| formula | symmetry | system | method | result |
|---|---|---|---|---|
| MgTa2O6 | P321 | holes | HSE06+SOC | thermoelectric power at 900 K and a carrier density of 1e+18 cm⁻³ 859 μV/K; thermoelectric power at 900 K and a carrier density of 1e+19 cm⁻³ 661 μV/K; thermoelectric power at 900 K and a carrier density of 1e+20 cm⁻³ 462 μV/K; thermoelectric power at 900 K and a carrier density of 1e+21 cm⁻³ 263 μV/K |
| orthorhombic In3TlF10 | Pmma | - | r²SCAN | vibrational frequency with the highest IR intensity 521 cm⁻¹; IIR of the strongest band 438 km/mol; combined IR intensity of all vibrational modes 3356 km/mol; highest polar LO phonon frequency 587 cm⁻¹ |